Nb4O5 (space group P42/nmc) by AM05 => density of states within about 0.4 eV of the Fermi energy 0.318 states/eV per atom
ScZrRuIr (space group F-43m), (110) surface, 4.5 Å film by HSE => calculated Eg 0.00 eV